* BiNa$_{2}$Rb in No. 59, cadmium at an interstitial site: a hydrogen-like model (on r²SCAN+rVV10's band mass) (remark: a hydrogen-like estimate) deepest defect level measured from the nearest band edge 0.04 eV
* Zr3N4 in Pnma, interstitial Ca: r²SCAN, against HSE06's band edges deepest defect level measured from the nearest band edge 0.05 eV